Calculated properties

crystal  symmetry  case  theory  remark  result
rocksalt BaTe  -  +1.5% isotropic strain within the (110) plane  DFT-PBEsol  -  lowest zone-centre optic mode frequency (negative when imaginary) 84.66 cm-1; isotropic average of the lattice thermal conductivity tensor at 300 K 6.704 W/m-K; average lattice thermal conductivity of the isotopically pure crystal at 300 K 6.872 W/m-K
Ag3FO4S  No. 215  -3% [110] uniaxial strain, lateral dimensions fixed  PBEsol+D3  -  calculated energy gap 0.61 eV
CuPt2Ta  No. 47  -  optB88-vdW  doubtful: it includes the strain energy of another functional's geometry  formation energy per atom -0.51 eV/atom
Ni2CuAl4  I4/mmm  -  DFT-PBEsol  -  electronic density of states near the Fermi level (within about 0.2 eV) 0.335 states/eV per atom
LaNi3Rh2  No. 65  -  DFT-r2SCAN  -  formation energy per atom -0.33 eV/atom
Be3MgSe4  No. 215  -  SOGGA  -  polycrystalline longitudinal elastic wave velocity v_l 5.351 km s⁻¹; aggregate shear-wave velocity V_S 2.883 km s⁻¹; θ_D from the mean sound velocity 359.4 K
GaTiZr2  No. 123  -  SCAN+rVV10  -  formation energy per atom -0.37 eV/atom
O8Si3Ti  No. 81  at the lattice parameters of GeSi3O8  DFT-HSE06  -  mean distance to the closest neighbouring atom 1.627 Å; average distance from the Ti site to its 4 nearest neighbors 1.783 Å
Y3IrNi2Al3  P-62m  on the lattice of Y3IrPd2Al3  DFT-PBEsol  -  electron-phonon resistivity at 300 K 58.5 μΩ-cm
Hg2GaAl  C2/m  -  DFT-HSE06  doubtful  average v_F 12.64 10⁵ m/s
Al2In4PSb5  No. 156  -  DFT-PBEsol  without LO-TO splitting  maximum zone-center phonon frequency (no LO-TO splitting) 322 cm-1
Se2Te  No. 12  -1.5% isotropic strain within the (100) plane  DFT (LDA)  -  strain energy 3.036 meV per atom; half-trace of the in-plane stress tensor (compression negative) -1.075 GPa